1. As1 Ca1 Mg1 N3 [P2<sub>1</sub>, monoclinic]: r²SCAN mean electron effective mass 0.33 m_e
2. Ba1 N2 Zr1 [I-42d, tetragonal]: TASK (remark: doubtful) mean electron effective mass 0.89 m_e
3. Hg1 Na2 S1 Se3 Sn1 [Cm, monoclinic]: PBEsol mean electron effective mass 0.15 m_e
4. Ag1 B2 Cu1 S2 Se2 [C2, monoclinic]: r2SCAN+D4 (remark: doubtful) mean electron effective mass 0.52 m_e
5. Be1 Hg3 S4 [I-42m, tetragonal]: HISS mean electron effective mass 0.16 m_e
6. Mg4 O3 S1 [Amm2, orthorhombic]: r²SCAN mean electron effective mass 0.34 m_e
7. SnSc4S7 [P-3m1]: LDA mean electron effective mass 2.00 m_e
8. As1 Cs2 K2 Mg4 Sb3 [I4mm, tetragonal]: r2SCAN+SOC mean electron effective mass 0.19 m_e
9. Cd1 Mg2 O4 Zn1 [R-3m, rhombohedral]: PBEsol mean electron effective mass 0.25 m_e
10. ordered Ga<sub>2</sub>Se<sub>0.5</sub>S<sub>2.5</sub> [Cm, monoclinic]: HSE06+D3(BJ) (remark: doubtful) mean electron effective mass 0.28 m_e
11. Ca4 Cl1 I1 N2 [P-6m2, hexagonal]: PBEsol mean electron effective mass 0.69 m_e
12. Hg1 I1 La1 O6 [P312, trigonal]: MS1 mean electron effective mass 0.56 m_e